{"compound": "wurtzite aluminum nitride", "space_group": "P6₃mc", "system": "N vacancy adjacent to a Sc-on-Al substitution, charge 0, spin 1/2, about Cs symmetry, nucleus: Al with 4 N at 1.86 to 1.90 Å, 3.26 Å from the atom with the most spin, mean of 2 alike", "method": "DFT-HSE06", "remark": "the sign means little, as η is near 1", "e²qQ/h of ²⁷Al [MHz]": 2.33, "quadrupolar asymmetry parameter ηQ": 0.99}
{"compound": "single Nb atom adsorbed at an A-type, square-microfaceted step of Ir(111)", "method": "transition-state theory on r2SCAN+rVV10", "remark": "this method missed its lab check on barriers; the prefactor is assumed, and may be tenfold off", "exchange rate per path for step descent at 25 °C [s⁻¹]": 38, "exchange rate per path for step descent at 100 °C [s⁻¹]": 5900, "exchange rate per path for step descent at 250 °C [s⁻¹]": 1.9e+06, "exchange rate per path for step descent at 400 °C [s⁻¹]": 4.6e+07}
{"compound": "transition state for O penetration into the W(100) surface", "system": "θ_O = 1.2 atoms/nm², between the lowest surface minimum and the lowest subsurface minimum at depth ≤ 2.15 Å", "method": "rev-vdW-DF2", "Δz of O from the topmost clean-surface atoms (positive outward) [Å]": -2.44, "distance between O and the closest W atom [Å]": 1.97, "Bader charge of the oxygen atom [e]": -1.23}
{"compound": "amorphous Ga-Zn-O with Ga:Zn = 1:1", "system": "H atom (of a hydroxyl; nearest O at 0.969 and 2.42 Å; its O has Zn at 1.91 Å (which has 4 O), Zn at 1.99 Å (3 O)) at interstitial H (charge -1; as a hydroxyl; nearest metals Zn at 2.5 Å, Zn at 2.6 Å, Zn at 3.0 Å, Ga at 3.0 Å and Zn at 3.2 Å)", "method": "LAK on r2SCAN geometries", "remark": "such values missed their lab check, which had only other elements; a learned potential made the glass; metals trap two of the electrons", "C_Q (e²qQ/h) of ²H [MHz]": 0.294, "ηQ": 0.04}
{"compound": "reaction Mo(N(CH3)2)4* → Mo(N(CH3)2)3* + N(CH3)2* on Si-terminated tetragonal MoSi2(112) precovered with 4.8 I per nm²", "system": "A = 1.65 nm²", "method": "harmonic transition-state theory on optB88-vdW//rev-vdW-DF2", "remark": "the same calculation in rev-vdW-DF2 missed its lab check on clean surfaces' barriers; includes a transfer of charge that depends on the cell, and is probably overstated; the surface itself rearranges; the layer rearranges into a higher form than its reference, and a lower one may exist; only an estimate, as no saddle converged; may be too fast, as any rise to the separated fragments isn't counted", "log10 k_fwd (s⁻¹) at 200 °C": -4.2, "log10 k_fwd (s⁻¹) at 300 °C": -1.7, "log10 k_fwd (s⁻¹) at 400 °C": 0.1}
{"compound": "h-boron nitride", "space_group": "P6₃/mmc", "system": "C-on-B substitution adjacent to an Al-on-B substitution, at the measured lattice, charge 0, spin 1/2, about C1 symmetry, nucleus: B with 3 N at 1.42 to 1.48 Å, 2.49 Å from the atom with the most spin", "method": "r2SCAN on HSE06 geometries", "CQ(¹¹B) [MHz]": 3.36, "Voronoi spin population of the atom [electrons]": 0.057}
{"compound": "amorphous phase of Al₃O₃N", "system": "one Kr atom, solute at rest in its lowest-energy site in one amorphous cell, centred 2.48 Å from the nearest atom of the solute-free host, minimum solute–host separation r(Kr–O) = 2.75 Å", "method": "r2SCAN+rVV10", "remark": "a learned potential made the glass", "krypton partial charge from Bader analysis [e]": -0.02, "largest atomic displacement u_max (glass atoms only) [Å]": 0.34, "distortion energy of the glass matrix [eV]": 0.46}
{"compound": "antimony tritelluride", "system": "PKA on the Te sublattice, tetradymite structure, recoil atom with 3 Sb bonds, 140-atom supercell at 0 K, r2SCAN+rVV10 equilibrium lattice, kicked along [-1 0.34 0.66 -0.45], 100° off the nearest bond, line of flight 1.7 Å from the Te atom 3.5 Å ahead, one trajectory, recoil energy 17.2 eV", "method": "r2SCAN molecular dynamics", "excess potential energy over the defect-free crystal at t = 77.66 fs [eV]": 6.75, "excess potential energy over the defect-free crystal at t = 116.51 fs [eV]": 7.72, "excess potential energy over the defect-free crystal at t = 176.63 fs [eV]": 11.94, "excess potential energy over the defect-free crystal at t = 266.63 fs [eV]": 9.95, "excess potential energy over the defect-free crystal at t = 394.13 fs [eV]": 8.86, "excess potential energy over the defect-free crystal at t = 589.13 fs [eV]": 7.11}
{"compound": "copper dialuminide", "space_group": "I4/mcm", "system": "unsupported (101) film with a thickness of 0.75 nm, made, 12 atomic layers thick, terminated on each side by Al 0.34 Å above the next Cu plane before relaxation, ordered top-side Cl adsorption at 4.3×10¹⁴ atoms/cm²", "method": "DFT-r2SCAN", "Fermi-level DOS normalized per conductor atom [states/(eV atom)]": 0.467}
{"compound": "gas-phase dissociative ionization e⁻ + TeCl(NMe2) → TeCl + NMe2⁺ (rearranged) + 2 e⁻", "method": "ωB97M-V//ωB97X-D3(BJ)", "remark": "not checked against measurements", "thermodynamic threshold (T = 0 K) [eV]": 7.68}
{"compound": "TiSi₂(111) surface reaction SiH₂I₂* → SiHI₂* + H* (C54 structure, Si-terminated slab, 15.4 at./nm² of preadsorbed F)", "system": "A = 1.36 nm²", "method": "harmonic transition-state theory on r2SCAN+rVV10//rev-vdW-DF2", "remark": "the same calculation in rev-vdW-DF2 missed its lab check on clean surfaces' barriers; the layer has a lower arrangement that the search missed; the surface itself rearranges; counts from the reactant's rearranged layer; the top may be too high, as its layer is in a higher form than the reactant's; may include a further rebuilding of the surface", "log10(reaction probability per collision from the gas) at 300 °C, site blocking by the layer ignored": -10.9}
{"compound": "adsorbed Fe monomer at a type-B step (triangular microfacet) on Ti(0001)", "method": "RPBE", "remark": "the same calculation in r2SCAN+rVV10 missed its lab check on metal adatoms; the adatom is metastable, as it's lower once it enters or rearranges the surface; functionals disagree on its spin", "adsorption energy of the adatom attached to the step from the lower terrace, free-atom reference (negative = bound) [eV]": -4.381}
{"compound": "hydroxylated α-Al2O3(0001), with 15.3 bridging OH per nm²", "system": "band of the rock of CH3 bonded to Al (the 2nd highest in wavenumber of 3 such; 4 modes per cell) at the reacting site after the step O-SiMe3* + Al2Me6 → O-Al2Me5* + SiMe4 (earlier: SiMe3(NMe2) binds at O-H and loses NMe2 as HNMe2), 1.4 nm² cell", "method": "r2SCAN+rVV10", "remark": "such values missed their lab check in r2SCAN+rVV10; the product may have lower forms", "intensity-weighted ⟨ν̃_harm⟩ [1/cm]": 732, "harmonic freq. (deuterated, H → D) [1/cm]": 629}
{"compound": "gas-phase abstraction Ru(chd)(CO)3 + O → Ru(cyclo[CH2CHCHCHCHCH])(CO)3 + OH", "system": "chd: 1,3-cyclohexadiene", "method": "PW6B95-D3(BJ)//ωB97X-D3(BJ)", "remark": "the same calculation in ωB97M-V missed its lab check on transition metals' reaction enthalpies", "ΔH_rxn at 298 K [kJ mol⁻¹]": -71.1}
{"compound": "C at the coincidence interface of Ir(111) with O-terminated α-quartz SiO2(0001)", "system": "one solute atom per 0.83 nm², matched at 13:4 surface cells, rotated by 13.9°, SiO2 strained by -0.4% and -0.4%", "method": "RPBE", "remark": "not checked against measurements; an idealized interface, with no sites tried inside the SiO2; the partner has distorted; may depend strongly on the coverage", "E_seg,min (from a bulk Ir interstitial site, negative if bound) [eV]": -2.72}
{"compound": "a-In–Ga–Zn–O with cation ratio In:Ga:Zn = 5:1:6", "system": "O atom (of a hydroxyl; neighbours Zn at 2.03 Å (which has 4 O), In at 2.28 Å (5 O), In at 2.28 Å (5 O); H at 0.986 Å; 0.99 Å from the defect) at an O vacancy holding two H (charge 0; as one H on metal and a hydroxyl; the missing O was bonded to 2 In and 1 Ga; nearest metals Ga at 1.9 Å, In at 2.3 Å, In at 2.5 Å, Zn at 3.2 Å and Zn at 3.8 Å)", "method": "LAK on r2SCAN geometries", "remark": "such values missed their lab check; a learned potential made the glass; it may ionize in a larger cell", "NQCC C_Q for ¹⁷O [MHz]": -5.23, "ηQ": 0.12}